Formula  System  Theory  Remark  Projectile nearest-neighbour distance after 23.6 fs [angstrom]  Projectile nearest-neighbour distance after 31 fs [angstrom]  Projectile nearest-neighbour distance after 148.6 fs [angstrom]  Projectile nearest-neighbour distance after 249.8 fs [angstrom]  Projectile nearest-neighbour distance after 311.4 fs [angstrom]  Projectile nearest-neighbour distance after 390.6 fs [angstrom]
Si(111) bearing one H on each top Si atom, 5.2 per nm² of these then exchanged for Cl  one impact of a neutral 50 eV Ar atom, incidence normal to the surface, impact site 0.1 Å from the uppermost Si atom, passing 0.10 Å from H sitting 1.5 Å above the top and 0.10 Å from Si sitting at the top, target at 0 K, depths relative to the host's topmost atom, positive down  r²SCAN molecular dynamics  one trajectory, not a mean  1.69  1.74  2.77  2.86  3.49  4.02